Q: What does RPBE give for Mo diffusion along the Σ5 (001) twist grain boundary in fcc Rh (remark: the same calculation in r2SCAN missed its lab check)?
A: The diffusion barrier of the Mo_RhV_Rh pair along [310] is 0.80 eV, the diffusion barrier of the Mo_RhV_Rh pair along [-130] is 0.84 eV, the E_m^[310] (Mo interstitial/interstitialcy) is 0.77 eV and the E_m^[-130] (Mo interstitial/interstitialcy) is 0.77 eV.